Calculated properties

| crystal | system | method | remark | dipole moment [D] |
|---|---|---|---|---|
| gaseous Fe(CO)2(NO) | name: dicarbonyl(nitrosyl)iron | ωB97M-V without VV10//ωB97X-D3(BJ) | spin-contaminated | 2.37 |